Calculated properties

compound & space group & system & theory & result \\
\hline
orthorhombic La6Au5Ga & Immm & - & DFT (r2SCAN) & principal EFG component Vzz at the Ga site 2.33 ×10²¹ V/m²; quadrupole asymmetry parameter for gallium 0.53; magnitude of the Ga quadrupole coupling constant 9.64 MHz; highest-frequency Ga NQR line 5.04 MHz \\
tetragonal ScHfFeCu & P4mm & - & DFT (r2SCAN) & μ_0M_s 0.12 T; spin polarization at EF -9 % \\
orthorhombic LaMg14Al & Amm2 & - & DFT (r2SCAN) & (ρλ)_max (worst transport axis) 30.3 ×10⁻¹⁶ Ω m² \\
Ti6C2O2N & C2/m & - & DFT (r2SCAN) & nitrogen 2p occupation number per atom 4.1; band center ε_2p − EF of occupied N states -5.68 eV \\
monoclinic WNi2RhPt & P21/m & - & DFT (r2SCAN) & real permittivity ε′ at 633 nm 4.3; ε2 at 633 nm 37 \\
tetragonal YAu2 & I4/mmm & - & DFT (r2SCAN) & average net Bader charge per Y atom 1.81 e; average net Bader charge per Au atom -0.91 e \\
hexagonal Sc3Ru3Ge2As & P-62m & - & DFT (r2SCAN) & germanium 4p occupation number per atom 3.2; band center ε_4p − EF of occupied Ge states -2.93 eV; arsenic 4s occupation number per atom 1.5; band center ε_4s − EF of occupied As states -12.83 eV; arsenic 4p occupation number per atom 3.4; band center ε_4p − EF of occupied As states -5.26 eV \\
orthorhombic Ta6Mo5Co & Immm & - & DFT (r2SCAN) & bulk modulus B0 232 GPa \\
CdSb2S3Br2 & C2/m & - & hybrid DFT (HSE06) & theoretical direct band gap 2.20 eV; theoretical E_gap with SO coupling 2.10 eV; theoretical lowest direct bandgap including spin-orbit interaction 2.15 eV \\
Pt12AgSb3 & P4/mmm & - & DFT (r2SCAN) & ⟨V_Bader⟩(Pt) 17.0 Å3; ⟨V_Bader⟩(Ag) 13.8 Å3; ⟨V_Bader⟩(Sb) 15.0 Å3 \\
cubic BaAgP & P213 & - & r2SCAN+rVV10 & rigidity modulus 16.7 GPa; Young's modulus 44.7 GPa; Poisson's ratio 0.34; density 5.77 g/cc; B 46.3 GPa; universal elastic anisotropy index 1.9 \\
L12 LaPb3 & - & - & DFT (r2SCAN) & lanthanum 5d occupation number per atom 2.2; band center ε_5d − EF of occupied La states -2.51 eV; lanthanum 4f occupation number per atom 0.2; band center ε_4f − EF of occupied La states -1.06 eV; lead 6s occupation number per atom 1.7; band center ε_6s − EF of occupied Pb states -8.53 eV \\
orthorhombic MnInSn2Se5 & Cmc21 & 119Sn Mössbauer spectrum & r2SCAN+rVV10 & mean isomer shift δ with respect to CaSnO3 or SnO2 3.39 mm/s \\
hexagonal Sc3AuC & P-6 & - & DFT (r2SCAN) & average interband dielectric loss factor ε″ over the 800–2500 nm band 23 \\
rhombohedral Rb4Pu3HfSe8 & R-3m & - & r2SCAN+rVV10 & electronic density of states at the Fermi level N(EF) 0.52 per eV per atom \\
orthorhombic SrY5Zn6 & Cmmm & - & DFT (r2SCAN) & electronic density of states at the Fermi level N(EF) 0.73 per eV per atom \\